First-principles data

decomposition of surface-bound N2H4 to surface-bound NH2NH and H on Rh(211) with 9.4 coadsorbed NH per nm², A = 1.07 nm² by rev-vdW-DF2 (remark: the surface itself rearranges) → N-H distance in the transition state (breaking bond) 1.81 Å, magnitude of the transition state's imaginary frequency (rigid slab) 201 cm-1, net Bader charge on the adsorbate in the transition state -0.09 e, zero-point correction to the forward barrier -0.18 eV
the reaction Ti(NH2)CpCl2* → TiCp(NH)Cl2* + H* on N/Ti-terminated TiN(100) by rev-vdW-DF2 (remark: further bonds break past the saddle) → N-H distance in the transition state (breaking bond) 1.45 Å, magnitude of the transition state's imaginary frequency (rigid slab) 1094 cm-1, net Bader charge on the adsorbate in the transition state -0.59 e, zero-point correction to the forward barrier -0.17 eV
hydrogenation of the surface acac ligand to Hacac* by N2H4*, leaving NH2NH*, on Mo(110), Hacac: acetylacetone (enol), acac: acetylacetonate by rev-vdW-DF2 → N-H distance in the transition state (breaking bond) 2.73 Å, O-H distance in the transition state (forming bond) 0.99 Å, magnitude of the transition state's imaginary frequency (rigid slab) 89 cm-1, net Bader charge on the adsorbate in the transition state -1.87 e, zero-point correction to the forward barrier -0.06 eV
surface reaction Mo(NH)F4(ads) → MoNF4(ads) + H(ads) on the Mo/N-terminated (001) plane of β-Mo2N by rev-vdW-DF2 → N-H distance in the transition state (breaking bond) 1.43 Å, magnitude of the transition state's imaginary frequency (rigid slab) 1365 cm-1, net Bader charge on the adsorbate in the transition state -1.65 e, zero-point correction to the forward barrier -0.18 eV
NH3* → NH2* + H* on Ir(111) precovered with 7.8 F/nm², periodic surface cell of 1.03 square nanometres by rev-vdW-DF2 → N-H distance in the transition state (breaking bond) 1.66 Å, magnitude of the transition state's imaginary frequency (rigid slab) 974 cm-1, net Bader charge on the adsorbate in the transition state 0.13 e, zero-point correction to the forward barrier -0.26 eV
the reaction Ta(NH2)Cl5* → Ta(NH)Cl5* + H* on N-terminated ε-TaN(10-11) by rev-vdW-DF2 → N-H distance in the transition state (breaking bond) 1.26 Å, magnitude of the transition state's imaginary frequency (rigid slab) 1195 cm-1, net Bader charge on the adsorbate in the transition state -0.97 e, zero-point correction to the forward barrier -0.14 eV